Within r²SCAN+rVV10//rev-vdW-DF2, the reaction Pt(CH3)2(CO)2(g) + 3 O3(g) → Pt(s) + 5/2 CO2(g) + 3 O2(g) + 3/2 CH4(g) (remark: this method missed its lab check, putting depositions too far uphill) is found to have a reaction energy (electronic) of -14.06 eV, a reaction free energy at 200 °C with each gas at 1 bar of -15.62 eV, a reaction free energy at 300 °C with each gas at 1 bar of -15.95 eV and a reaction free energy at 400 °C with each gas at 1 bar of -16.28 eV.

Within RPBE//rev-vdW-DF2, the reaction 2 Co(tmeda)Cl2(g) + 13 AlH3(N(CH3)3)(g) → Co2Al9(s) + 4 AlCl(g) + 13 N(CH3)3(g) + 4 C2H4(g) + 4 HCN(g) + 51/2 H2(g) (tmeda: tetramethylethylenediamine) (remark: this method missed its lab check, putting depositions too far uphill) is found to have a reaction energy (electronic) of 4.44 eV, a reaction free energy at 200 °C with each gas at 1 bar of -20.95 eV, a reaction free energy at 300 °C with each gas at 1 bar of -25.59 eV and a reaction free energy at 400 °C with each gas at 1 bar of -30.27 eV.

the reaction Cu(hfac)2(g) + 7 N2O(g) → Cu(s) + 5/2 CF4(g) + 7/2 CO2(g) + 4 CO(g) + 7 N2(g) + 2 HF(g) (hfac: hexafluoroacetylacetonate) was studied in optB88-vdW//rev-vdW-DF2 (remark: this method missed its lab check, putting depositions too far uphill), where its reaction energy (electronic) equals -15.95 eV, its reaction free energy at 200 °C with each gas at 1 bar equals -24.80 eV, its reaction free energy at 300 °C with each gas at 1 bar equals -26.47 eV and its reaction free energy at 400 °C with each gas at 1 bar equals -28.15 eV.

the reaction NbH3Cp2(g) + 13/3 SiH2I2(g) → NbSi2(s) + cyclo[CH(SiH3)CHCHCHCH](g) + 5/3 CH3CCH(g) + 4/3 SiI2(g) + 1/2 H2(g) + 6 HI(g) was studied in RPBE//rev-vdW-DF2 (remark: this method missed its lab check, putting depositions too far uphill), where its reaction energy (electronic) equals 6.41 eV, its reaction free energy at 200 °C with each gas at 1 bar equals 2.51 eV, its reaction free energy at 300 °C with each gas at 1 bar equals 1.76 eV and its reaction free energy at 400 °C with each gas at 1 bar equals 1.01 eV.

the reaction NiCl2(g) + 2/3 NH3(g) → Ni(s) + 1/3 N2(g) + 2 HCl(g) was studied in rev-vdW-DF2 (remark: this method missed its lab check, putting depositions too far uphill), where its reaction energy (electronic) equals -0.87 eV, its reaction free energy at 200 °C with each gas at 1 bar equals -1.29 eV, its reaction free energy at 300 °C with each gas at 1 bar equals -1.35 eV and its reaction free energy at 400 °C with each gas at 1 bar equals -1.40 eV.

Within RPBE//rev-vdW-DF2, the reaction 22/5 Ti5Si3(s) + Si2H6(g) → 19/5 Ti5Si4(s) + 3 TiH2(s) (remark: not checked against measurements) is found to have a reaction energy (electronic) of -3.44 eV, a reaction free energy at 200 °C with each gas at 1 bar of -2.04 eV, a reaction free energy at 300 °C with each gas at 1 bar of -1.76 eV and a reaction free energy at 400 °C with each gas at 1 bar of -1.49 eV.

the reaction Ti(N(CH3)2)2Cl2(g) → 1/2 TiN(s) + C(s) + 1/2 TiCl4(g) + 3/4 N2(g) + 3 CH4(g) was studied in optB88-vdW//rev-vdW-DF2 (remark: this method missed its lab check, putting depositions too far uphill), where its reaction energy (electronic) equals -1.69 eV, its reaction free energy at 200 °C with each gas at 1 bar equals -3.89 eV, its reaction free energy at 300 °C with each gas at 1 bar equals -4.29 eV and its reaction free energy at 400 °C with each gas at 1 bar equals -4.68 eV.

the reaction 5 MoCl5(g) + 34/3 SiH3CH3(g) → Mo5Si3(s) + 25/3 SiCl3CH3(g) + 31/2 H2(g) + 3 CH4(g) was studied in rev-vdW-DF2 (remark: this method missed its lab check, putting depositions too far uphill), where its reaction energy (electronic) equals -22.88 eV, its reaction free energy at 200 °C with each gas at 1 bar equals -27.46 eV, its reaction free energy at 300 °C with each gas at 1 bar equals -28.34 eV and its reaction free energy at 400 °C with each gas at 1 bar equals -29.24 eV.

the reaction Ti(N(CH3)2)3Cp(g) + 2 SiH3N(CH3)2(g) → TiSi2(s) + CpH(g) + 5 CH3NCH2(g) + 5 H2(g) was studied in optB88-vdW//rev-vdW-DF2 (remark: this method missed its lab check, putting depositions too far uphill), where its reaction energy (electronic) equals 7.33 eV, its reaction free energy at 200 °C with each gas at 1 bar equals 1.18 eV, its reaction free energy at 300 °C with each gas at 1 bar equals 0.10 eV and its reaction free energy at 400 °C with each gas at 1 bar equals -0.98 eV.

the reaction Co(tmeda)Cl2(g) + 4/21 O3(g) → Co(s) + 6/7 tmeda(g) + 2/7 HCN(g) + 4/7 CO(g) + 2 HCl(g) (tmeda: tetramethylethylenediamine) was studied in rev-vdW-DF2 (remark: this method missed its lab check, putting depositions too far uphill), where its reaction energy (electronic) equals 0.63 eV, its reaction free energy at 200 °C with each gas at 1 bar equals -1.43 eV, its reaction free energy at 300 °C with each gas at 1 bar equals -1.79 eV and its reaction free energy at 400 °C with each gas at 1 bar equals -2.16 eV.

the reaction Co(iPr-amd)2(g) + 2 SiH2Cl2(g) → CoSi2(s) + 2 CH3CH(CH3)NCCH2(g) + 2 CH3CN(g) + C2H4(g) + 3 H2(g) + 4 HCl(g) (iPr-amd: N,N'-diisopropylacetamidinate) was studied in optB88-vdW//rev-vdW-DF2 (remark: this method missed its lab check, putting depositions too far uphill), where its reaction energy (electronic) equals 8.01 eV, its reaction free energy at 200 °C with each gas at 1 bar equals 0.49 eV, its reaction free energy at 300 °C with each gas at 1 bar equals -0.84 eV and its reaction free energy at 400 °C with each gas at 1 bar equals -2.17 eV.

the reaction Co(iPr-amd)2(g) → Co(s) + 15/2 C(s) + 2 N2(g) + 17/2 CH4(g) (iPr-amd: N,N'-diisopropylacetamidinate) was studied in RPBE//rev-vdW-DF2 (remark: this method missed its lab check, putting depositions too far uphill), where its reaction energy (electronic) equals -5.61 eV, its reaction free energy at 200 °C with each gas at 1 bar equals -12.66 eV, its reaction free energy at 300 °C with each gas at 1 bar equals -13.94 eV and its reaction free energy at 400 °C with each gas at 1 bar equals -15.20 eV.

Within RPBE//rev-vdW-DF2, the reaction Mo(CO)6(g) + 4 Si2Cl6(g) → MoSi2(s) + 6 SiCl4(g) + 6 CO(g) (remark: this method missed its lab check, putting depositions too far uphill) is found to have a reaction energy (electronic) of 2.70 eV, a reaction free energy at 200 °C with each gas at 1 bar of -2.08 eV, a reaction free energy at 300 °C with each gas at 1 bar of -2.98 eV and a reaction free energy at 400 °C with each gas at 1 bar of -3.85 eV.

the reaction 2 Ni(iPr-amd)2(g) + 1/2 Si2Cl6(g) + 15/2 H2(g) → Ni2Si(s) + 4 CH3CH(CH3)NCHCH3(g) + 4 CH3CHCH2(g) + 3 HCl(g) + 4 NH3(g) (iPr-amd: N,N'-diisopropylacetamidinate) was studied in RPBE//rev-vdW-DF2 (remark: this method missed its lab check, putting depositions too far uphill), where its reaction energy (electronic) equals -3.53 eV, its reaction free energy at 200 °C with each gas at 1 bar equals -8.45 eV, its reaction free energy at 300 °C with each gas at 1 bar equals -9.57 eV and its reaction free energy at 400 °C with each gas at 1 bar equals -10.64 eV.

the reaction Ni(EtCp)2(g) + 2 SiH4(g) → NiSi2(s) + 2 cyclo[C(CHCH3)CHCHCHCH](g) + 5 H2(g) was studied in RPBE//rev-vdW-DF2 (remark: this method missed its lab check, putting depositions too far uphill), where its reaction energy (electronic) equals 0.10 eV, its reaction free energy at 200 °C with each gas at 1 bar equals -2.63 eV, its reaction free energy at 300 °C with each gas at 1 bar equals -3.11 eV and its reaction free energy at 400 °C with each gas at 1 bar equals -3.61 eV.

Within rev-vdW-DF2, the reaction 5 Ti(CH3)2Cp2(g) + 13 SiCl4(g) + 36 H2(g) → Ti5Si3(s) + 10 cyclo[CH(SiH3)CHCHCHCH](g) + 5 C2H4(g) + 52 HCl(g) (remark: this method missed its lab check, putting depositions too far uphill) is found to have a reaction energy (electronic) of 48.65 eV, a reaction free energy at 200 °C with each gas at 1 bar of 35.24 eV, a reaction free energy at 300 °C with each gas at 1 bar of 32.54 eV and a reaction free energy at 400 °C with each gas at 1 bar of 29.89 eV.

the reaction W((CH3)3CN)2(N(CH3)2)2(g) + 2 (CH3)2NNH2(g) → W(s) + 4 HN(CH3)2(g) + 3 CH3NCH2(g) + CH3CN(g) was studied in optB88-vdW//rev-vdW-DF2 (remark: this method missed its lab check, putting depositions too far uphill), where its reaction energy (electronic) equals 3.53 eV, its reaction free energy at 200 °C with each gas at 1 bar equals -0.83 eV, its reaction free energy at 300 °C with each gas at 1 bar equals -1.65 eV and its reaction free energy at 400 °C with each gas at 1 bar equals -2.47 eV.

the reaction HfF₄(g) + 4 SiH₄(g) → HfSi₂(s) + 2 SiF₂(g) + 8 H₂(g), per HfF₄ consumed was studied in RPBE//rev-vdW-DF2 (remark: this method missed its lab check, putting depositions too far uphill), where its reaction energy (electronic) equals 3.09 eV, its reaction free energy at 200 °C with each gas at 1 bar equals 0.10 eV, its reaction free energy at 300 °C with each gas at 1 bar equals -0.46 eV and its reaction free energy at 400 °C with each gas at 1 bar equals -1.04 eV.

the reaction TaF5(g) + 13/4 SiH2Cl2(g) → TaSi2(s) + 5/4 SiF4(g) + 13/2 HCl(g) was studied in optB88-vdW//rev-vdW-DF2 (remark: this method missed its lab check, putting depositions too far uphill), where its reaction energy (electronic) equals 2.99 eV, its reaction free energy at 200 °C with each gas at 1 bar equals 1.14 eV, its reaction free energy at 300 °C with each gas at 1 bar equals 0.77 eV and its reaction free energy at 400 °C with each gas at 1 bar equals 0.40 eV.

Within optB88-vdW//rev-vdW-DF2, the reaction 13 Al(CH3CH(CH2)CH3)3(g) + 3 [CuI]3(g) → Cu9Al4(s) + 9 Al(CH3CH(CH2)CH3)2I(g) + 21 CH3C(CH2)CH3(g) + 21/2 H2(g) (remark: this method missed its lab check, putting depositions too far uphill) is found to have a reaction energy (electronic) of 3.92 eV, a reaction free energy at 200 °C with each gas at 1 bar of -16.23 eV, a reaction free energy at 300 °C with each gas at 1 bar of -19.81 eV and a reaction free energy at 400 °C with each gas at 1 bar of -23.42 eV.

the reaction Ru(dmpd)2(g) + 3 HCHO(g) → Ru(s) + 2 CH3CCH(g) + 4 C2H2(g) + 3 CO(g) + 6 H2(g) (dmpd: 2,4-dimethylpentadienyl) was studied in RPBE//rev-vdW-DF2 (remark: this method missed its lab check, putting depositions too far uphill), where its reaction energy (electronic) equals 12.89 eV, its reaction free energy at 200 °C with each gas at 1 bar equals 3.34 eV, its reaction free energy at 300 °C with each gas at 1 bar equals 1.69 eV and its reaction free energy at 400 °C with each gas at 1 bar equals 0.03 eV.

the reaction Rh(cod)Cp(g) + 23/2 O3(g) → Rh(s) + 13 CO2(g) + 17/2 H2O(g) (cod: 1,5-cyclooctadiene) was studied in rev-vdW-DF2 (remark: this method missed its lab check, putting depositions too far uphill), where its reaction energy (electronic) equals -86.91 eV, its reaction free energy at 200 °C with each gas at 1 bar equals -92.64 eV, its reaction free energy at 300 °C with each gas at 1 bar equals -93.93 eV and its reaction free energy at 400 °C with each gas at 1 bar equals -95.21 eV.

the reaction Hf(N(CH3)2)3Cp(g) + SiHCl3(g) → HfSi(s) + 7/2 C2H4(g) + 3 HCN(g) + CH4(g) + 3 HCl(g) was studied in r²SCAN+rVV10//rev-vdW-DF2 (remark: this method missed its lab check, putting depositions too far uphill), where its reaction energy (electronic) equals 10.13 eV, its reaction free energy at 200 °C with each gas at 1 bar equals 3.29 eV, its reaction free energy at 300 °C with each gas at 1 bar equals 2.02 eV and its reaction free energy at 400 °C with each gas at 1 bar equals 0.76 eV.

Within r²SCAN+rVV10//rev-vdW-DF2, the reaction Ti(N(CH3)2)3Cp(g) + SiCl4(g) → TiSi(s) + 4 C2H4(g) + 3 HCN(g) + 4 HCl(g) (remark: this method missed its lab check, putting depositions too far uphill) is found to have a reaction energy (electronic) of 12.05 eV, a reaction free energy at 200 °C with each gas at 1 bar of 4.53 eV, a reaction free energy at 300 °C with each gas at 1 bar of 3.15 eV and a reaction free energy at 400 °C with each gas at 1 bar of 1.78 eV.